| Compound | Space group | System | Theory | Remark | Result |
|---|---|---|---|---|---|
| clean Mo(110) | - | band of the symmetric Mo-C stretch of CH2 bonded to C and three Mo (mixed with the skeletal bend at CH2 bonded to C and three Mo; skeletal bend at Mo bonded to C and 10 Mo; one mode per cell) at the reacting site before the step Et* + H* → C2H6 (earlier: C2H6 dissociates at a bond to H), 1.1 nm² cell | r2SCAN+rVV10 | such values missed their lab check in r2SCAN+rVV10 | harmonic wavenumber 434 cm-1; harmonic wavenumber with D in place of H 402 cm-1 |
| monoclinic P21/c ZrO2 (001) sandwiched between Ta-terminated TaN(111) electrodes under short-circuit conditions | - | 8 cation planes thick, clamped to the polar phase's lattice, twofold axis a along the polar phase's long axis, rock-salt TaN strained to fit the film, abrupt single-domain model, at the wider of its two interfaces | r2SCAN+rVV10 | not checked against measurements; the film reconstructed here | areal density of contacts from the film's O to the electrode's Ta 18.8 per nm²; shortest length of contacts from the film's O to the electrode's Ta 2.06 Å; mean length of contacts from the film's O to the electrode's Ta 2.21 Å; areal density of contacts from the film's Zr to the electrode's Ta 28.8 per nm²; shortest length of contacts from the film's Zr to the electrode's Ta 2.81 Å; mean length of contacts from the film's Zr to the electrode's Ta 3.35 Å |
| CH3CH2O(ads) on CH3-precovered Ru(0001) with a CH3 areal density of 5.9 × 10^14 cm⁻² | - | 1.02 nm² cell | RPBE//rev-vdW-DF2 | the same calculation in rev-vdW-DF2 missed its lab check on clean surfaces | formation energy (against CH4(g), H2O(g) and H2(g)) 2.14 eV; change in adsorption energy from the clean surface (positive if weaker) 0.30 eV |
| alpha-quartz SiO2 | - | Ga–C complex (Ga(Si)–C(O)), in its lowest form at each charge | DFT-HSE06 | the pair may not be bound; the supercell may bias an open shell's anisotropy; depends on the cell's size; not checked against measurements | slope of the formation energy with tensile biaxial strain in the (001) plane (charge -2, Fermi level at the valence band top) -28 meV/%; slope of the formation energy with tensile strain under uniaxial stress along [100] (charge -2, Fermi level at the valence band top, minimum over orientations) -94 meV/%; slope of the formation energy with tensile strain under uniaxial stress along [100] (charge -2, Fermi level at the valence band top, maximum over orientations) 54 meV/% |
| aqueous conversion of [Ce(C5H7O2)(H2O)6]³⁺ (square antiprismatic, singlet, ligand bound by 2 carbonyl O) to [Ce(C5H7O2)(H2O)8]³⁺ (bicapped square antiprismatic, singlet, ligand bound by 2 carbonyl O) | - | balanced by liquid water; ligand, in any protonation state: acetylacetonate | PBE0-D3(BJ)/SMD//B3LYP-D4 with no outer waters | not checked against measurements | standard Gibbs energy change at 25 °C 41.8 kJ/mol |
| Si | - | interstitial N atom, charge -1 | r2SCAN + T-matrix | not checked against measurements; rough, as an atom is too loosely held to be harmonic; its structure depends on the supercell's size | lowest resonant phonon-scattering frequency (sharp or broad, from the scattering phase shifts) 1.2 THz |
| tetragonal AlInP2 | P-4m2 | Sr-for-Al substitution | DD-RSH-CAM | - | distance from the Sr atom to its nearest neighbour, P (charge 0) 2.81 Å; displacement of the Sr atom from the lattice site (charge 0) 0.50 Å; distance from the Sr atom to its nearest neighbour, P (charge -1) 2.81 Å; displacement of the Sr atom from the lattice site (charge -1) 0.05 Å |
| single W atom adsorbed on Fe(100) | - | - | r2SCAN+rVV10 | this method missed its lab check on barriers | hopping diffusion barrier in the easiest direction 0.484 eV; barrier for exchange with a surface atom 0.530 eV |
| polar o-phase (Pca21) ZrO2 (100) film with 6 layers of metal ions and vacuum on both sides | - | polar axis c, 1×2 cell, bare, doped with 1 N for O and 1 F for O per 51 Å² cell, dopants in the middle layers | r2SCAN+rVV10 | not checked against measurements; the doped film is only metastable | shortest distance from F to N 2.56 Å; mean change in the bond vectors far from the dopants 0.02 Å |
| RuAl | Pm-3m | Cd on Al's site | optB86b-vdW on r2SCAN geometries | not checked against measurements | solution energy (against bulk Cd and bulk Al) 2.91 eV |
| dimerized Ge(100) (2×1) with a monolayer of H, one on each dimer atom | - | O atom (bonded to 2 Ge of the surface) of reacted RuO4 (split into GeHO3Ru (with GeH from the slab, on Ge) and O (on Ge)), coverage 0.78 per nm² | PBEsol ΔSCF on r2SCAN+rVV10 geometries | its lab check passed, but had no case like this; other products may be lower | core-level O 1s binding energy (from the vacuum level of the adsorbate-free surface, calibrated to one measured line) 534.49 eV |
| bond scission step CoCl2* → CoCl* + Cl* on the Al/Co-terminated (110) facet of CoAl decorated with Al adatoms at 14.3 nm⁻² | - | 0.91 nm² cell | harmonic transition-state theory on optB88-vdW//rev-vdW-DF2 | the same calculation in rev-vdW-DF2 missed its lab check on clean surfaces' barriers | log10 of the reaction probability per collision from the gas (300 °C) 0.0 |
| ZnSe | - | interstitial F atom, in the lowest form on its migration path | DFT-PBEsol | not checked against measurements | isotropic principal value of the elastic dipole (positive if it expands the crystal) (charge -1, Fermi level at the valence band top) 1.8 eV |
| AlN | F-43m | in tension along [100], other stresses relaxed | DFT-r2SCAN | past the first instability in r2SCAN | stiffness of the softest long-wavelength acoustic wave (at 22.5% tensile strain) -2.2 GPa; stiffness of the softest long-wavelength acoustic wave (at 25% tensile strain) -5.2 GPa; stiffness of the softest long-wavelength acoustic wave (at 40% tensile strain) -33.8 GPa |
| SiH4(ads) → SiH3(ads) + H(ads) on WSi2(112) (tetragonal, Si termination, F precoverage 16.9 nm⁻²) | - | 1.24 nm² cell | rev-vdW-DF2 | this method missed its lab check on clean surfaces' barriers; the surface itself rearranges; the layer has a lower arrangement that the search missed; the layer rearranges into a higher form than its reference, and a lower one may exist; may include a further rebuilding of the surface | activation barrier from the adsorbed reactant 1.76 eV |
| interstitial Cl in amorphous InGaZnO4 (cooled at 270 K/ps) | - | - | DFT-r2SCAN | a learned potential made the glass; not checked against measurements; a lower hop is often missed; one hop doesn't show how mobile it is | standard deviation over sites of the lowest single-hop barrier (charge -1, Cl moves to another place) 0.47 eV |
| reaction Rh(acac)(CO)2* + H* → Rh(CO)2* + Hacac* on Rh(111) | - | Hacac: acetylacetone (enol), acac: acetylacetonate | harmonic transition-state theory on rev-vdW-DF2 | this method missed its lab check on barriers; a ligand is bound by another atom than usual; the saddle is only one stage's, and another may be higher; DFT didn't follow the whole path | log10 of the backward rate constant in s⁻¹ (300 °C, per site at unit coverages) 5.8 |
| the second intermediate in the aqueous cleavage of the Hf-O bond of Hf(OH)3-OTi(OH)3 (a cluster model of doped or mixed HfO2) by HCl | - | 3 further explicit waters, etchant at 1 mol/L, its parts already together, a path on which the metal first binds the new group; at this point: with the bond whole and a new group other than water on the metal | B3LYP-D4/C-PCM | - | angle between the new bond and the bond to the leaving group 80 degrees |
| monoclinic HfO2(010) between molybdenum(110) electrodes | - | Hf atom (bonded to 6 O at 2.10 to 2.29 Å and 1 N at 2.20 Å; bonded to the added N; 2.9 Å into the monoclinic HfO2(010) from the electrode's outer plane) at N on O's site (1.4 Å outside the electrode's outer plane) in a stack | r2SCAN ΔSCF | atoms' shifts narrowly missed their lab check; one small model of the interface; a final state screened by an electron from the metal, up to 1 eV under the poorly screened one; the oxide's binding energies are probably too high | difference of the Hf 4f binding energy from that of gaseous HfF4 (the solid's counted from the Fermi level, and the gas's from the vacuum level) -8.81 eV |
| perovskite KTaO3 | - | (111) film at -2% biaxial strain, space group R-3m, pseudocubic axes a ≤ b ≤ c | DFT-PBEsol | the same calculation in r2SCAN+rVV10 missed its lab check; r2SCAN+rVV10 missed a lab check of how strain shifts anatase's soft mode; the soft mode is very sensitive to the pseudopotentials | soft-mode frequency along a 98 cm-1; soft-mode frequency along b 98 cm-1; soft-mode frequency along c 98 cm-1; soft-mode share of the ionic permittivity along a 0.40; soft-mode share of the ionic permittivity along b 0.40; soft-mode share of the ionic permittivity along c 0.40 |
| GaN | - | N–As complex (N(i)–As(N)), net spin 1 μB at charge +2 and 0 μB at charge +1 | DFT-r2SCAN | it has rearranged away from the named sites; one charge is never the lowest (negative U); the pair isn't bound at some charges; such values missed their lab check | emission width at 0 K (electron capture at charge +2) 0.40 eV |
| the gas-phase ligand exchange HfH3(CH3O) + AlH3 → HfH4 + AlH2(CH3O) | - | - | CCSD(T)//ωB97X-D3(BJ) | not checked against measurements; the saddle lies below the separated products; its basis overbinds saddles with such heavy atoms, so the barrier is probably too low | activation enthalpy at 298 K (from separated reactants, singlet path) -54.8 kJ/mol |
| tetragonal Al2Cu | I4/mcm | Ti randomly substituted for Al, 11.9 per 100 lattice sites, or 18% of the Al sites | DFT-PBEsol | - | typical distance from Ti to the nearest Ti 3.03 Å; typical distance from Ti to the nearest Cu 2.62 Å; typical distance from Ti to the nearest Al 2.71 Å; typical distance from Cu to the nearest Cu 2.39 Å; typical distance from Cu to the nearest Al 2.49 Å; typical distance from Al to the nearest Al 2.71 Å |
| amorphous Ta2O5 with a surface OH density of 4.7 nm⁻² | - | Cl atom (in AlCl; bonded to Al) of the adsorbed product of the step O-H* + O-AlMeCl* → (O)2AlCl* + CH4 (earlier: AlMe2Cl monomer binds at O-H and loses Me as CH4), coverage 0.79 per nm² | r2SCAN on r2SCAN+rVV10 geometries | one small patch, and a learned potential made the glass; the surface is metastable, as it has a lower form; the product may have lower forms | Bader charge of Cl (ground state) -0.81 e; Bader charge of Cl (with the core hole, counting its charge) 0.04 e; adsorbate's gain of Bader electrons with the core hole (which overstates the charge transfer) 0.15 |
| CCHCHCHC(ads) → CCHCCHC(ads) + H(ads) on TiSi(210) (Si termination, b < c < a setting) | - | - | RPBE//rev-vdW-DF2 | not checked against measurements | reaction energy (each species adsorbed separately) 0.52 eV |
| activated complex of the gas-phase reaction in which SiH2Cl2 silylates WBr5 to yield W(SiHCl2)Br4 and HBr | - | doublet path | ωB97X-D3(BJ) | - | W-Br distance (breaking bond) 2.90 Å; W-Br Mayer bond order (breaking bond) 0.42; H-Si distance (breaking bond) 2.02 Å; H-Si Mayer bond order (breaking bond) 0.11; W-Si distance (forming bond) 2.67 Å; W-Si Mayer bond order (forming bond) 0.79 |
| one H atom on free-standing monolayer 1H-MoS2 with one S vacancy in the upper face | - | at the transition state for passing through | r2SCAN+rVV10 | - | deformation energy of the sheet 0.36 eV; net spin moment 1 μB; size of the largest atomic moment that opposes the main one (in its PAW sphere) 0.15 μB; size of the largest atomic moment (in its PAW sphere) 0.56 μB |
| 3C-SiC | F-43m | Au on C's site, charge +1, no free-carrier scattering, 1e20 defects/cm³ | HSE06 (partly with r2SCAN force constants) + T-matrix and Boltzmann transport | the same calculation in r2SCAN missed its lab check on dopants that give free carriers; the defect's scattering is probably a little low; rough, as its electronic state depends on the k-points; the force constants are rough | mean phonon-defect scattering rate (2 THz) 14 ns⁻¹; mean phonon-defect scattering rate (3 THz) 710 ns⁻¹; mean phonon-defect scattering rate (4 THz) 54 ns⁻¹; mean phonon-defect scattering rate (6 THz) 64 ns⁻¹; mean phonon-defect scattering rate (8 THz) 140 ns⁻¹; mean phonon-defect scattering rate (12 THz) 140 ns⁻¹ |
| MgO | - | interstitial N atom, charge -1 | PBEsol (partly with r2SCAN force constants) + T-matrix | not checked against measurements; the defect's scattering is probably a little low; a charged defect's resonance can depend on the cell's size; rough, as an atom is too loosely held to be harmonic | lowest resonant phonon-scattering frequency (sharp or broad, from the scattering phase shifts) 1.7 THz |
| monoclinic HfO2 | P21/c | Ba on Hf's site next to a vacancy of O, charge +1, spin 1/2, on the O site with 3 Hf at a mean 2.08 Å, about C1 symmetry, nucleus: O with 2 Hf at 2.07 to 2.25 Å, 1 O at 2.31 Å and 1 Ba at 2.42 Å, with the most spin | PBEsol on HSE06 geometries | this charge is never the stable one | isotropic ¹⁷O hyperfine coupling a -34.2 MHz; axial ¹⁷O hyperfine coupling b (A∥ = a + 2b) -77.4 MHz; quadrupole coupling eQVzz/h of ¹⁷O -8.03 MHz; net spin on the atom (in its Voronoi cell) 0.507 electrons |
| amorphous In-Ga-Zn-O (In:Ga:Zn = 2:1:3) | - | In atom (neighbours O at 2.01, 2.09, 2.09 and 2.11 Å; nearest metal In at 3.11 Å; 2.25 Å from the defect) at an O vacancy (charge +2; the missing O was bonded to 2 In and 2 Zn; nearest metals Zn at 2.1 Å, In at 2.3 Å, In at 2.3 Å, Zn at 2.4 Å and Zn at 3.5 Å) | HSE06 on r2SCAN geometries | such values missed their lab check, which had only other elements; a learned potential made the glass | quadrupole coupling C_Q of ¹¹⁵In 364 MHz; field-gradient asymmetry η 0.78 |
| amorphous In-Ga-Zn-O (In:Ga:Zn = 3:1:2) | - | O vacancy holding two H (charge 0) | DFT-r2SCAN | not checked against measurements; a learned potential made the glass; with the core hole its sign may differ; some sites include a lasting rearrangement of the glass | initial-state O 1s binding-energy shift (averaged over the O within 4 Å of the defect, relative to the same atoms without it, mean over 8 sites) 0.00 eV; initial-state O 1s binding-energy shift (averaged over the O within 4 Å of the defect, relative to the same atoms without it, lowest of 8 sites) -0.30 eV; initial-state O 1s binding-energy shift (averaged over the O within 4 Å of the defect, relative to the same atoms without it, highest of 8 sites) 0.16 eV; scatter (1σ) of the initial-state O 1s binding-energy shift (among 8 sites, each averaged over the O within 4 Å of the defect, relative to the same atoms without it) 0.14 eV |